Calculated properties

CoNiRhSe$_{4}$ [Cm]; r²SCAN (remark: doubtful: the cells may be in different spin or electronic states, so their differences needn't come from the stated change); cell volume per atom 17 Å3/atom
C$_{6}$F$_{15}$P [R-3]; r²SCANh; calculated smallest valence-to-conduction band gap at the same k-point 6.155 eV